| formula | space group | case | method | remark | result |
|---|---|---|---|---|---|
| cubic boron nitride | - | Pt$_{B}$ center | r²SCAN with HSE06 band edges | such peaks were too low in GaN | emission peak energy for radiative hole capture in charge state -1 3.28 eV |
| tetragonal germanium(IV) oxide | - | Pt$_{Ge}$ center | r²SCAN with HSE06 band edges | such peaks were too low in GaN | photoluminescence peak energy for radiative recombination of a conduction-band electron with the defect in charge state +1 2.19 eV |
| AlInP$_{2}$ | P-4m2, #115 | Ru$_{i}$ center | r²SCAN with HSE06 band edges | a lower state may be missing; such peaks were too low in GaN | photoluminescence peak energy for radiative recombination of a conduction-band electron with the defect in charge state +1 0.90 eV |
| Al$_{7}$BN$_{8}$ | Cm, #8 | Cd$_{Al}$ center, ordered compound, not a random alloy, Wyckoff site 4b, 4 × N at d$_{avg}$ = 1.90 Å | r²SCAN with HSE06 band edges | such peaks were too low in GaN; this method missed its lab check on levels | photoluminescence peak energy for radiative recombination of a conduction-band electron with the defect in charge state 0 3.47 eV |
| zircon-type ZrSiO$_{4}$ | - | Ti$_{Si}$ center | r²SCAN with HSE06 band edges | such peaks were too low in GaN; this method missed its lab check on levels | emission peak energy for radiative hole capture in charge state -1 4.73 eV |
| Zn$_{3}$MgSe$_{4}$ | P-43m, #215 | Ru$_{i}$ center, ordered phase of the alloy | r²SCAN with HSE06 band edges | a lower state may be missing; such peaks were too low in GaN | photoluminescence peak energy for radiative recombination of a conduction-band electron with the defect in charge state +2 1.13 eV |
| Zn4SeS3 | P-43m | Co on Zn's site, an ordered alloy | r²SCAN with HSE06 band edges | such peaks were too low in GaN; this method missed its lab check on levels | emission peak energy for radiative hole capture in charge state -1 2.27 eV |
| Al4Sb3As | P-43m | interstitial Ni, an ordered alloy | r²SCAN+rVV10 with HSE06 band edges | a lower state may be missing; a charge may not be stable; such peaks were too low in GaN | photoluminescence peak energy for radiative recombination of a conduction-band electron with the defect in charge state +1 0.47 eV |